Simulation summary

crystal; system; method; result
product complex of the gas-phase abstraction Al(CH3CH(CH3)O)(CH3)2 + O → Al(CH3CH(CH3)O)(CH2)(CH3) + OH; triplet; ωB97X-D3(BJ); "ΔS with respect to the free reactants at 298 K and 1 bar -116.2 J/(mol K); r(Al–O) for the extra bond linking the two reactants 1.72 angstrom; bond order (Mayer) of the additional Al···O bonding interaction between the reactants 1.17; Hirshfeld charge of the first reactant fragment 0.42 e; total spin population on the atoms of the first reactant 1.96"
reactant complex of the gas-phase abstraction Rh(EtCp)(CO)2 + O → Rh(cyclo[C(CH2CH2)CHCHCHCH])(CO)2 + OH; triplet; ωB97X-D3(BJ); "ΔS with respect to the free reactants at 298 K and 1 bar -117.9 J/(mol K); r(Rh–O) for the extra bond linking the two reactants 2.28 angstrom; bond order (Mayer) of the additional Rh···O bonding interaction between the reactants 0.61; Hirshfeld charge of the first reactant fragment 0.32 e; total spin population on the atoms of the first reactant 0.64"